Simulation summary

Formula & Space group & System & Functional & Surface energy per unit area [J/m^2] \\
\hline
orthorhombic GaAlS$_3$ & Pnma & (010) slab, film thickness 3.6 Å & r²SCAN & 0.31 \\
Ba2SiO2S2 & P21/m & (010) surface, 12.1 Å film & r²SCAN & 0.51 \\